{"formula": "Cs2HfO3", "sg": "No. 63", "xc": "r²SCAN", "formation energy [eV per atom]": -2.7}
{"formula": "Cu(NO3)2", "sg": "No. 61", "case": "(010) facet", "xc": "r²SCAN+U+rVV10", "surface energy [J/m²]": 0.2}
{"formula": "Sr3BeO4", "sg": "No. 167", "case": "(0001) facet", "xc": "r²SCAN", "ionization potential [eV]": 3.6}
{"formula": "Ag2SiTe3", "sg": "Cmc21", "case": "(110) surface", "xc": "r²SCAN", "surface energy [J/m²]": 0.2}
{"formula": "Hg2Ta2O7", "sg": "No. 74", "xc": "r²SCAN", "formation energy [eV per atom]": -2.1}
{"formula": "Cu12Cd6Sn5MoTe18Se5Br", "sg": "No. 1", "xc": "r²SCAN+rVV10", "remark": "the magnetic order is undecided", "net magnetic moment [μB per atom]": 0.1}
{"formula": "In3Ga2As5", "sg": "No. 160", "case": "(10-11) facet", "xc": "r²SCAN+rVV10", "surface energy [J/m²]": 0.9}
{"formula": "Ba2Cu3O5", "sg": "No. 65", "xc": "r²SCAN+U", "net magnetic moment [μB per atom]": 0.0}
{"formula": "Na2SrTeI2", "sg": "No. 59", "case": "(001) facet, against: InP", "xc": "HSE06, as a correction to r²SCAN+rVV10", "ionisation energy by HSE06 [eV]": 5.13, "electron affinity by HSE06 [eV]": 1.79}
{"formula": "AcAlN2", "sg": "No. 14", "xc": "r²SCAN", "shear modulus [GPa]": 43, "Young's modulus [GPa]": 113}
{"formula": "Mg11GeTe8Se4", "sg": "P1", "xc": "HSEsol", "formation energy [eV per atom]": -1.0}
{"formula": "CaPr2Y2Pt2Bi", "sg": "I-42m", "xc": "r²SCAN", "volume [Å³ per atom]": 28}
{"formula": "Cs3Sc2H9", "sg": "No. 167", "xc": "HSE", "theoretical least direct gap [eV]": 4.08, "theoretical band gap with spin-orbit coupling [eV]": 3.86}
{"formula": "Ho2Cu3ScO6", "sg": "P63/mcm", "xc": "r²SCAN", "volume [Å³ per atom]": 14}
{"formula": "Sm3InS6", "sg": "Pnnm", "xc": "r²SCAN", "density [g/cm³]": 5.63}
{"formula": "Co2Ni5Ga4Sb4", "sg": "No. 166", "case": "(01-111) facet", "xc": "the study of adsorption in HSE06 (starting from r²SCAN+rVV10's structures)", "adsorption energy of C by HSE06 [eV]": 2.74}
{"formula": "Ba2In2Se5", "sg": "No. 33", "xc": "HSE", "theoretical band gap [eV]": 2.3}
{"formula": "BeZrI6", "sg": "No. 8", "xc": "r²SCAN", "net magnetic moment [μB per atom]": 0.0}
{"formula": "Gd4Si3O12", "sg": "I-43d", "xc": "HSE", "volume [Å³ per atom]": 14}
{"formula": "Sr3Bi2Si3S12", "sg": "No. 230", "case": "(110) facet", "xc": "r²SCAN+rVV10", "surface energy [J/m²]": 0.7}
{"formula": "NaLiGd2Si4N8", "sg": "No. 29", "xc": "HSE", "theoretical band gap [eV]": 4.6}
{"formula": "Ti3Te2O12", "sg": "No. 149", "xc": "r²SCAN", "net magnetic moment [μB per atom]": 0.0}
{"formula": "YSb4Te2", "sg": "R-3m", "xc": "r²SCAN+D4", "formation energy [eV per atom]": -0.6}
{"formula": "Ni11Ge3Si3", "sg": "No. 31", "xc": "r²SCAN", "bulk modulus [GPa]": 187}
{"formula": "Ta5Zn", "sg": "No. 123", "xc": "r²SCAN", "volume [Å³ per atom]": 17}
{"formula": "YIn5(BO3)6", "sg": "No. 147", "case": "neutral O vacancy (V_O), O-rich conditions", "xc": "r²SCAN", "formation energy [eV]": 5.9}
{"formula": "Ca(O2)2", "sg": "No. 139", "xc": "r²SCAN", "largest atomic moment [μB]": 0.34, "magnetisation [T]": 0.36, "size of the spin polarisation at Fermi level [%]": 100, "lead of parallel spins over the best other order [meV per magnetic atom]": 5}
{"formula": "Sr11P6O2", "sg": "No. 5", "xc": "r²SCAN", "volume [Å³ per atom]": 28}
{"formula": "ZnAlAsS", "sg": "R3m", "xc": "HSE06+D3", "formation energy [eV per atom]": -0.8}
{"formula": "TiSi39C40", "sg": "No. 8", "xc": "OFR2", "density [g/cm³]": 3.21}
{"formula": "BiSbS3", "sg": "R3m", "case": "(11-20) surface", "xc": "r²SCAN+rVV10", "surface energy [J/m²]": 0.5}
{"formula": "Sn3O2Br2", "sg": "No. 63", "xc": "r²SCAN+rVV10", "density [g/cm³]": 5.34, "energy above competing phases [meV/atom]": 50, "cohesive energy [eV/atom]": 3.87}